First-principles data

Calculations on a vanadium-on-In substitution in bixbyite In2O3 [#206] (charge +1, spin 1/2, on the In site with 6 O at a mean 2.19 Å, about C2 symmetry, nucleus: In with 6 O at 2.11 to 2.26 Å, 3.83 Å from the atom with the most spin, mean of 2 alike) with r2SCAN on HSE06 geometries yield a ¹¹⁵In nuclear quadrupole coupling constant of -146 MHz and a net spin within the atom's Voronoi cell of 0.001 electrons.